Calculated properties

With DD-PBE0 on HSE06 geometries, we obtain for the N_O-Zr_Al associate in corundum (aluminum oxide) (charge +1, spin 1/2, about C1 symmetry, nucleus: Al with 5 O at 1.86 to 2.00 Å and 1 N at 1.91 Å, 1.91 Å from the atom with the most spin) a ²⁷Al quadrupolar coupling constant of -5.09 MHz and a ∫(ρ↑ − ρ↓) dV over the atom's Voronoi cell of 0.001 electrons.